First-principles data

Compound; Symmetry; Case; Functional; Remark; Mean phonon relaxation rate due to defect scattering at 1.5 THz [ns⁻¹]
GaInZnO₄; R3m; selenium at the oxygen position, ordered model, (1 Ga + 3 Zn)-coordinated O site, neutral, 1e20 defects/cm³; r2SCAN + T-matrix and Boltzmann transport; "this method missed its lab check; the real, disordered material conducts heat much less well"; 4.1